{"compound": "polar orthorhombic ZrO₂ doped with 6.25% Sc (cation-site basis) with both compensating (1.56%) and uncompensated (3.12%) vacancies on the O sites", "system": "stress-free, one quasi-random Zr30Sc2O61 cell, uniform polarization reversal with oxygen crossing the cation planes, through Pbcm", "method": "GGA-PBEsol", "remark": "the same calculation in r2SCAN+rVV10 missed its lab check; real films switch at far lower fields", "theoretical intrinsic coercivity from the steepest slope of the polarization-reversal path, forward [MV/cm]": 13.6, "backward intrinsic coercive field (maximum-slope estimate from the switching path) [MV/cm]": 13.2}
{"compound": "wurtzite AlN with Mg on 16.7% of the cation sites and Ti on 16.7% of the cation sites", "system": "(0001) film at +3% biaxial strain, one quasi-random Al32Mg8Ti8N48 cell, uniform polarization reversal through the layered hexagonal structure", "method": "GGA-PBEsol", "remark": "the same calculation in r2SCAN+rVV10 missed its lab check; real films switch at far lower fields", "theoretical intrinsic coercivity from the steepest slope of the polarization-reversal path, forward [MV/cm]": 6.9, "backward intrinsic coercive field (maximum-slope estimate from the switching path) [MV/cm]": 6.6}
{"compound": "polar orthorhombic (Pca21) HfO2 with Al on 3.12% of the cation sites and V on 3.12% of the cation sites", "system": "stress-free, one quasi-random Hf30AlVO64 cell, uniform polarization reversal with the polar and spacer layers swapping roles", "method": "GGA-PBEsol", "remark": "the same calculation in r2SCAN+rVV10 missed its lab check; real films switch at far lower fields", "theoretical intrinsic coercivity from the steepest slope of the polarization-reversal path, forward [MV/cm]": 11.2, "backward intrinsic coercive field (maximum-slope estimate from the switching path) [MV/cm]": 10.6}
{"compound": "(Zn, Si)-codoped w-AlN with Zn on 16.7% and Si on 16.7% of cation sites", "system": "(0001) film at +1% biaxial strain, one quasi-random Al32Zn8Si8N48 cell, uniform polarization reversal through the layered hexagonal structure", "method": "r2SCAN meta-GGA", "remark": "the same calculation in r2SCAN+rVV10 missed its lab check; real films switch at far lower fields", "theoretical intrinsic coercivity from the steepest slope of the polarization-reversal path, forward [MV/cm]": 38.5, "backward intrinsic coercive field (maximum-slope estimate from the switching path) [MV/cm]": 38.5}